r²SCAN+rVV10 gives the (100) surface plane of lithium magnesium chloride Li2Mg3Cl8 (space group No. 12) an ionization energy of 8.7 eV. LDA gives the zinc beryllium selenide Zn3BeSe4 (space group No. 215) a formation energy of -0.7 eV/atom. r²SCAN gives the sodium platinum silicide NaPt3Si2 (space group No. 44) a density of 11.12 g/cm³, an energy above competing phases of -6 meV/atom, a cohesive energy of 5.30 eV/atom and a states at Fermi level of 0.32 per eV per atom. DD-r²SCANH with spin-orbit coupling gives the hafnium molybdenum oxide HfMo2O8 (space group No. 198) an excess of the least direct gap over the band gap by DD-r2SCANH of 0.10 eV. the study of adsorption in HSE06+D4 (starting from r²SCAN's structures) predicts that the (103) surface plane of Lu3NiRh2 intermetallic (space group No. 123) has an adsorption energy of O by HSE06+D4 of -2.17 eV, an adsorption energy of N by HSE06+D4 of -1.93 eV and an adsorption energy of N less that of O by HSE06+D4 of 0.24 eV. r²SCAN gives the (13-1) surface of PrSc11Al12N24 (space group Pm) a surface energy of 1.6 J/m2. r²SCAN+rVV10 gives trirutile Cr2WO6 (110) a semilocal electron affinity of 5.55 eV and a semilocal ionisation energy of 6.72 eV. r²SCAN+rVV10 gives La5NiAu2 intermetallic (space group No. 55) an elongation of the equilibrium shape of 1.06, a flatness of the equilibrium shape of 1.075, a share of the equilibrium shape on its main form of face of 23 %, a mean surface energy of the equilibrium shape of 0.97 J/m², a formation energy of a 5 nm particle of -0.282 eV per atom and a sphericity of the equilibrium shape of 0.95. r²SCAN gives the (100) surface plane of scandium hafnium tantalum germanide ScHf4TaGe4 (space group No. 83) a surface energy of 1.6 J/m2. r²SCAN+rVV10 gives Ag2OsBr6 (space group R-3) a shear modulus of 9 GPa and a Young's modulus of 25 GPa. r²SCAN0 gives Zn8InTi7F48 (space group R-3) a density of 3.71 g/cm³ and an energy above competing phases of 37 meV/atom. r²SCAN predicts that delta′-Ti2N (100) has a work function of 3.3 eV.